| Formula | Space group | Case | Method | Remark | Result |
|---|---|---|---|---|---|
| HfTaC2 | P4/nmm | - | DFT-r2SCAN | - | electronic DOS in a window of about ±0.2 eV centered on the Fermi energy 0.251 states/eV per atom |
| MoCo3SiGe3 | P1 | - | DFT-PBEsol | - | V/N 12.7 A^3/atom |
| Hf5Ti2C7 | C2/m | - | SG4 | - | electronic DOS in a window of about ±0.4 eV centered on the Fermi energy 0.158 states/eV per atom |
| HfZr4Ag | P4/mmm | (110) surface, 8.8 Å film | DFT-HSE06 | - | workfunction 3.79 eV |
| TaRhNiZn | I-4m2 | - | DFT-HSE06 | doubtful: the average over energy may be far from the value at the Fermi level itself, and can even change the other way | electronic DOS in a window of about ±0.4 eV centered on the Fermi energy 0.285 states/eV per atom |
| zinc silicate-II | - | Mo incorporated on the Si sublattice (MoSi), on 1 of 6 sublattice sites | DFT-r2SCAN | - | ΔE_sub 4.93 eV |
| Mg5ZnO6 | P-3m1 | neutral missing O atom (VO) (site 1 of 3), supercell size: 48 atoms, reference: pure elements | SevenNet-l3i5 (machine-learned potential) | - | defect formation enthalpy ΔH_f 6.99 eV |
| FePt2Ni | P4mm | neutral missing Fe atom (VFe), cell size N_atoms = 32 | PBEsol+DMFT | - | max. long-lived d moment (PM state) 2.590 μB; largest instantaneous d-shell magnetic moment 2.810 μB |
| WMn2 | Fd-3m | - | HSEsol | - | electronic DOS in a window of about ±0.4 eV centered on the Fermi energy 0.800 states/eV per atom |
| PdAu2Sn2 | C2/c | - | rev-vdW-DF2 | doubtful | electronic DOS in a window of about ±0.2 eV centered on the Fermi energy 0.354 states/eV per atom |
| BaPb3(0001) slab | R-3m | thickness t = 22.6 Å | DFT-r2SCAN | - | surface energy σ 0.37 J m⁻² |
| CoNi6Ge4 | P3m1 | - | HISS | - | electronic DOS in a window of about ±0.4 eV centered on the Fermi energy 0.334 states/eV per atom |
| CaMg3Nb2N6 | P1 | - | MS1 | - | electron effective mass m* 0.74 m0 |
| trirutile WV2O6 | - | Ir incorporated on the vanadium sublattice (Ir_{V}), on 1 of 8 sublattice sites | r2SCAN+D3(BJ)-ATM | - | electronic DOS in a window of about ±0.4 eV centered on the Fermi energy 0.288 states/eV per atom; spin polarisation in the vicinity of the Fermi level 96.11 %; total magnetization of the cell 14 μB; maximum spin magnetic moment on a single atom 1.604 μB |
| AgP3O8 | C2/m | (110) surface, 4.1 Å film | mBEEF | - | electron affinity χ 3.72 eV |
| Ge11C | C2 | neutral missing Ge atom (VGe) (site 4 of 6), supercell size: 24 atoms, chemical potential limit: Ge-rich | DFT-PBEsol | - | defect formation enthalpy ΔH_f 1.29 eV |
| RuCo2Cu | P4/mmm | neutral missing Ru atom (VRu), supercell size: 32 atoms, reference: pure elements | MACE-MPA-0 (machine-learned potential) | - | defect formation enthalpy ΔH_f 0.97 eV |
| Rb2Se5 | C2/m | (010) surface, 21.2 Å film | DFT-HSE06 | - | calculated E_g 1.58 eV |
| PbN3Br(010) slab | Pnma | thickness t = 6.3 Å | r2SCAN+rVV10 | - | IP 6.09 eV |
| TlI-type thallium bromide | - | neutral missing Br atom (VBr), cell size N_atoms = 24 | SCAN | - | total magnetization of the cell 0.907 μB; maximum spin magnetic moment on a single atom 0.083 μB |
| WRhCo2 | Amm2 | neutral Rh antisite on the W site (RhW) (site 1 of 2), cell size N_atoms = 32 | DFT-PBEsol | - | mean outward NN displacement Δr around the defect -0.001 Å; maximum displacement of a host atom from its unrelaxed position 0.022 Å |
| MgZnO2 | I41/amd | (001) surface, 8.5 Å film | DFT-r2SCAN | - | surface energy σ 0.94 J m⁻² |
| Ti6PtNiSi8 | Pm | neutral Ni-on-Si antisite (site 7 of 8), 32-atom cell | DFT-r2SCAN | - | mean outward NN displacement Δr around the defect 0.002 Å; maximum displacement of a host atom from its unrelaxed position 0.219 Å |
| Nb4Co5NiAl2 | Amm2 | - | DFT-PBEsol | - | V/N 12.9 A^3/atom |
| Ti5Ge3N | P6_3/mcm | neutral N antisite on the Ge site (NGe), supercell size: 36 atoms, reference: pure elements | DFT-PBEsol | - | defect formation enthalpy ΔH_f 1.22 eV |
| CuMn4GaSe8 | I-4m2 | neutral missing Se atom (VSe) (next to 1 Ga and 3 Mn), supercell size: 28 atoms, reference: pure elements | DFT-HSE06 | doubtful: it includes the strain energy of another functional's geometry | defect formation enthalpy ΔH_f 1.81 eV |
| ordered In0.5Al0.5Se | Pnma | - | DFT (LDA) | doubtful: it includes the strain energy of another functional's geometry | heat of formation -0.61 eV atom⁻¹ |
| NaMg2AlS4(100) slab | I-42m | thickness t = 12.0 Å | PET-MAD-S 1.6 (machine-learned potential) | - | surface energy σ 0.82 J m⁻² |
| ScLiSe2 | P-42_1m | - | DFT-HSE06 | - | lattice parameter a 6.539 Å; c 3.920 Å; theoretical density 4.157 g/cm3; average nearest-neighbour interatomic distance 2.589 Å; average distance from Li to its 4 nearest neighbors 2.553 Å |
| Au3AgZn4 | R-3m | neutral missing Au atom (VAu) (14-fold site), supercell size: 32 atoms, reference: pure elements | DFT-PBEsol | - | defect formation enthalpy ΔH_f 0.93 eV |
| VWCo2Ge2 | Pmn2_1 | - | r2SCAN+rVV10 | - | heat of formation -0.11 eV atom⁻¹ |
| Y4SnSbS2 | P2/m | - | vdW-DF2 | - | electronic DOS in a window of about ±0.4 eV centered on the Fermi energy 0.364 states/eV per atom |